Computed values

compound; symmetry; functional; remark; bulk modulus [GPa]
V2Ru; I4/mmm; DFT (PBEsol); -; 257
SnAu2InSb2; P-4m2; PET-OMat-S (machine-learned potential); doubtful: the cell is unstable against strain in DFT; 66
Cs2MoCl4Br2; I4/mmm; DFT (PBEsol); -; 12
Cu2C; Fm-3m; DFT (PBEsol); -; 206